DFT results

SiCl2OCH3 bound to the Si-terminated (210) face of HfSi (unit cell with b < c < a) | r2SCAN+rVV10//rev-vdW-DF2 (remark: the same calculation in rev-vdW-DF2 missed its lab check) | formation energy relative to CH4(g), H2O(g), SiH4(g), HCl(g) and H2(g): -3.32 eV
AlH2(ads) on RuAl(110) with Al/Ru termination | r2SCAN+rVV10//rev-vdW-DF2 (remark: the same calculation in rev-vdW-DF2 missed its lab check; the slab's lower magnetic state isn't used) | reaction energy for formation from Al(s) and H2(g): -2.01 eV
interstitial H near the interface of amorphous Y2O3 on amorphous SiO2, 5.6 Å into the amorphous Y2O3 from interface 2, bonded to 1 O + 1 Y at charge +1, bonded to 4 Y at charge -2, Fermi level at the VBM of amorphous Y2O3, against H2 molecules | HISS (remark: one site in one model; the H stays a proton, with its electrons on the stack's own atoms; not checked against measurements) | formation energy, charge state 0: 1.11 eV
AlH(CH3) at Al-terminated TiAl(110) (γ phase) precovered by 7.3 Br per nm², supercell area of 1.37 nm² | rev-vdW-DF2 (remark: this method missed its lab check on clean surfaces; the surface itself rearranges; the layer rearranges into a lower form than its reference; an adsorbed state may be short-lived; the layer has a lower arrangement that the search missed; may include a further rebuilding of the surface) | reaction energy for formation from Al(s) and CH4(g): -0.28 eV | weakening of adsorption relative to the clean surface (positive if weaker): 0.02 eV
CH2C adsorbed on Al/Cu-terminated θ-CuAl2(101) | RPBE//rev-vdW-DF2 (remark: the same calculation in rev-vdW-DF2 missed its lab check; the surface itself rearranges) | E_f (vs. CH4(g), H2(g)): 3.38 eV
O interstitial near the amorphous Al2O3/amorphous SiO2 interface, 0.7 Å into the amorphous SiO2 from interface 2, bonded to 1 Al + 1 Si at charge +1, bonded to 1 Al + 1 Si at charge -2, Fermi level at the VBM of amorphous Al2O3, against O2 molecules | hybrid DFT (HSE06) (remark: one site in one model; not checked against measurements) | formation energy, charge state 0: 1.22 eV
Ni(tmeda)(C2H4)Cl adsorbed on Al-terminated NiAl(100), tmeda: tetramethylethylenediamine | r2SCAN+rVV10//rev-vdW-DF2 (remark: the same calculation in rev-vdW-DF2 missed its lab check; a bond is so stretched that an adsorbate may be little more than its pieces; some starts fell apart, so it may be short-lived) | formation energy (reference states: Ni(s), CH4(g), NH3(g), HCl(g), H2(g)): 4.74 eV
CH3CHOH/Mo(110) with 2.3 acac nm⁻² preadsorbed, 1.75 nm² cell, acac: acetylacetonate | RPBE//rev-vdW-DF2 (remark: the same calculation in rev-vdW-DF2 missed its lab check on clean surfaces; the layer has a lower arrangement that the search missed) | ΔE_f (vs. CH4(g), H2O(g), H2(g)): 3.00 eV
an O vacancy near the interface of SiO2 on relaxed Si0.25Ge0.75(001), 3.1 Å into the amorphous SiO2 from interface 1, at a site bonded to 2 Si, Fermi level at the VBM of Si0.25Ge0.75, against O2 molecules | HISS (remark: one site in one model; not converged with the cell's size; not checked against measurements) | formation energy, charge state +2: 9.23 eV | formation energy, charge state +1: 8.62 eV
an In vacancy near the interface of Al2O3 on In-terminated InP(001), 0.2 Å into the InP from interface 1, the upper cation-terminated (001) face of InP against Al2O3, at a site bonded to 3 O + 2 P, Fermi level at the VBM of InP, against tetragonal In | HISS (remark: one site in one model; a charge may be bound only by the small cell; a hybrid's energy for a metal is a doubtful reference; not checked against measurements) | formation energy, charge state -2: 6.11 eV
CH2CHCH2 adsorbed on Si-terminated PtSi(011) (axes b < a < c) precovered with 12.7 Pt per nm², 1.58 nm² cell | r2SCAN+rVV10//rev-vdW-DF2 (remark: the same calculation in rev-vdW-DF2 missed its lab check on clean surfaces; the surface itself rearranges; the layer rearranges into a lower form than its reference; the layer has a lower arrangement that the search missed; the layer is metastable) | E_f (vs. CH4(g), H2(g)): 1.96 eV
O at an interstitial site in low-density amorphous InGaZnO4, ρ = 5.24 g cm⁻³, at a site where it rests at charge 0 as a peroxide ion, with O bonded to Ga at 1.93 Å, Zn at 2.25 Å, In at 2.48 Å, and O bonded to Zn at 2.11 Å, In at 2.15 Å, Zn at 2.38 Å, Fermi level at the conduction band minimum, against ½O2 | HISS (remark: a learned potential made the glass; not checked against measurements, and a related check on crystals missed; one site in one model; includes a lasting rearrangement of the glass) | formation energy of the defect in the -2 charge state: -2.70 eV
O interstitial near the amorphous HfO2/amorphous In2O3 interface, 0.3 Å deep in a-HfO2 from interface 2, 1 Hf + 2 O bonded in charge state +2, 3 Hf bonded in charge state -2, E_F = VBM of amorphous In2O3, O2-molecule chemical potential | hybrid DFT (HSE06) (remark: one site in one model; not checked against measurements) | formation energy, charge state +2: -0.72 eV | formation energy, charge state +1: 0.32 eV | formation energy, charge state 0: 0.64 eV
atomic H on O-precovered Ir(211) (9.1 O/nm²), supercell area of 1.09 nm² | rev-vdW-DF2 (remark: this method missed its lab check on clean surfaces; the layer rearranges into a lower form than its reference; the search may have missed a lower arrangement of the layer) | formation energy w.r.t. H2 gas: -0.41 eV | weakening of adsorption relative to the clean surface (positive if weaker): 0.36 eV
interstitial H near the interface of orthorhombic Hf0.5Zr0.5O2(100) on amorphous SiO2, 1.8 Å into the amorphous SiO2 from interface 1, bonded to 1 O at charge +1, bonded to 1 Si at charge -1, Fermi level at the VBM of orthorhombic Hf0.5Zr0.5O2, against H2 molecules | DFT (r2SCAN) (remark: one site in one model; not checked against measurements) | formation energy, charge state +1: -2.56 eV | formation energy, charge state -1: 3.12 eV
HfHCp(NH) adsorbed on Hf/N-terminated HfN(100) | r2SCAN+rVV10//rev-vdW-DF2 (remark: the same calculation in rev-vdW-DF2 missed its lab check) | formation energy w.r.t. Hf(s) + CH4(g) + NH3(g) + H2(g): 2.10 eV
interstitial O near the interface of Al2O3 on cation-terminated In0.5Ga0.5As(001), 3.0 Å into the In0.5Ga0.5As from interface 2, the lower cation-terminated (001) face of In0.5Ga0.5As against Al2O3, bonded to 1 As + 1 Ga at charge 0, bonded to 2 Al + 1 Ga at charge -2, Fermi level at the VBM of In0.5Ga0.5As, against O2 molecules | DFT (r2SCAN) (remark: one site in one model; its depth differs with its charge; not checked against measurements) | formation energy, charge state -2: -0.29 eV
NH2 on (111)-oriented rhodium with a preadsorbed MeCp density of 1.9 × 10¹⁴ cm⁻², supercell area of 1.57 nm² | rev-vdW-DF2 (remark: this method missed its lab check on clean surfaces) | E_f (vs. NH3(g), H2(g)): -0.31 eV
In replacing Hf near the interface of an amorphous HfO2 layer on amorphous InGaZn4O7, depth 1.1 Å in a-HfO2 from interface 2, CN(O) = 6, E_F at the a-InGaZn4O7 VBM, chemical potentials from tetragonal In and hcp Hf | hybrid DFT (HSE06) (remark: one site in one model; not converged with the cell's size; a hybrid's energy for a metal is a doubtful reference; not checked against measurements) | formation energy, charge state -1: 8.85 eV
CHOH adsorbed on O-precovered Ru(10-15) with 8.9 O atoms per nm², supercell area of 1.35 nm² | optB88-vdW//rev-vdW-DF2 (remark: the same calculation in rev-vdW-DF2 missed its lab check on clean surfaces; the search may have missed a lower arrangement of the layer) | ΔE_f (vs. CH4(g), H2O(g), H2(g)): 1.26 eV | weakening of adsorption relative to the clean surface (positive if weaker): 0.41 eV
NiHCl adsorbed on Al-terminated Ni2Al3(10-11) | r2SCAN+rVV10//rev-vdW-DF2 (remark: the same calculation in rev-vdW-DF2 missed its lab check) | reaction energy for formation from Ni(s) and HCl(g): -2.81 eV
F_i defect in amorphous In-Ga-Zn oxide, cation ratio In:Ga:Zn = 5:1:3, at a site where it rests at charge -1 as a fluoride ion, with F bonded to Ga at 2.10 Å, In at 2.33 Å, Zn at 2.35 Å, In at 2.48 Å, Fermi level at the conduction band minimum, against ½F2 | HISS (remark: a learned potential made the glass; not checked against measurements; one site in one model) | formation energy of the defect in the -1 charge state: -3.69 eV
V_N near the interface of coherently strained Al0.5Ga0.5N on GaN(0001), 3.5 Å into the Al0.5Ga0.5N from interface 1, the Ga face, (0001), of GaN against Al0.5Ga0.5N, at a site bonded to 2 Al + 2 Ga, Fermi level at the VBM of GaN, against N2 molecules | hybrid DFT (HSE06) (remark: one site in one model; not checked against measurements) | formation energy, charge state +3: 0.47 eV | formation energy, charge state +2: 1.20 eV | formation energy, charge state +1: 1.74 eV | formation energy, charge state 0: 5.05 eV | formation energy, charge state -1: 8.64 eV
Al(CH3)Cp adsorbed on Al/Cu-terminated η2-CuAl(001) (axes b < c < a) | r2SCAN+rVV10//rev-vdW-DF2 (remark: the same calculation in rev-vdW-DF2 missed its lab check) | formation energy w.r.t. Al(s) + CH4(g) + H2(g): 6.34 eV
N replacing O near the interface of an amorphous Al2O3 layer on amorphous InGa3Zn2O8, 5.2 Å into the amorphous Al2O3 from interface 1, at a site bonded to 4 Al, Fermi level at the VBM of amorphous InGa3Zn2O8, against N2 molecules and O2 molecules | DFT (r2SCAN) (remark: one site in one model; includes a wider rearrangement of the stack; not checked against measurements) | formation energy, charge state +3: 3.05 eV | formation energy, charge state +2: 3.73 eV
In on Si's site near the interface of amorphous SiO2 on amorphous InGaZnO4 (model 2), 5.7 Å into the amorphous SiO2 from interface 1, at a site bonded to 4 O, Fermi level at the VBM of amorphous InGaZnO4, against tetragonal In and Si | HISS (remark: one site in one model; a hybrid's energy for a metal is a doubtful reference; not checked against measurements) | formation energy, charge state +1: 7.14 eV | formation energy, charge state 0: 7.50 eV | formation energy, charge state -1: 8.40 eV
interstitial C near the interface of SiO2 on the polar faces of 4H-SiC (model 3), 0.6 Å into the amorphous SiO2 from interface 2, the C face, (000-1), of 4H-SiC against SiO2, bonded to 1 C + 1 O at charge +2, bonded to 1 C + 1 H + 1 O + 1 Si at charge -2, Fermi level at the VBM of 4H-SiC, against graphite | HISS (remark: one site in one model; includes a wider rearrangement of the stack; a charge may be bound only by the small cell; not checked against measurements) | formation energy, charge state -1: 6.09 eV
H interstitial near the interfaces of Hf0.5Zr0.5O2 on SiO2 on Si(001), 0.7 Å into the amorphous SiO2 from interface 1, the upper (001) face of Si against SiO2, bonded to 2 Si at charge +1, bonded to 1 Si at charge -1, Fermi level at the VBM of Si, against H2 molecules | hybrid DFT (HSE06) (remark: one site in one model; its rebonding leaves an atom further out short of a bond; not checked against measurements) | formation energy, charge state 0: 1.31 eV
Al(MeCp)I adsorbed on Al-terminated D023-ZrAl3(110) | r2SCAN+rVV10//rev-vdW-DF2 (remark: the same calculation in rev-vdW-DF2 missed its lab check; some starts fell apart, so it may be short-lived) | formation energy w.r.t. Al(s) + CH4(g) + HI(g) + H2(g): 4.26 eV
Sn replacing Zn near the interface of an amorphous Al2O3 layer on amorphous InGaZn4O7, 2.7 Å into the amorphous InGaZn4O7 from interface 2, at a site bonded to 4 O, Fermi level at the VBM of amorphous InGaZn4O7, against grey Sn and hcp Zn | HISS (remark: one site in one model; a hybrid's energy for a metal is a doubtful reference; not checked against measurements) | formation energy, charge state +2: -4.34 eV | formation energy, charge state +1: -0.55 eV
tungsten on the hafnium site near the a-HfO2/1L-WSe2 interface, 2.7 Å into the amorphous HfO2 from interface 1, at a site bonded to 7 O, Fermi level at the VBM of monolayer WSe2, against bcc W and hcp Hf | HSE06+D3(BJ) (remark: one site in one model; includes a wider rearrangement of the stack; a hybrid's energy for a metal is a doubtful reference; not checked against measurements) | formation energy, charge state -2: 11.02 eV
self-trapped holes (a peroxide at charge +2) in amorphous Ga-Zn oxide (Ga:Zn = 1:2), mean over sites at the top of the valence band, Fermi level at the conduction band minimum, against the perfect film | hybrid DFT (HSE06) (remark: a learned potential made the glass; not checked against measurements, and a related check on crystals missed) | formation energy of the defect in the +2 charge state: 4.33 eV